DFT results

## clean Cu(111), HfCl4 adsorbed on a full inhibitor layer of 3-hexyne (bound by hexyne → C6H9* + ½ H2; 2.7 per nm²), A = 1.48 nm² per cell
r²SCAN+rVV10 results
remark: the inhibitors move aside, over an unknown barrier
nearest-neighbor distance from the molecule's Cl to surface Cu: 2.57 Å
d(Hf_mol···C_inh), shortest: 2.31 Å
precursor Hf height above the top non-hydrogen atom of the undisturbed layer: 0.2 Å
net molecular charge in the adsorbed state (Bader partitioning): -0.20 e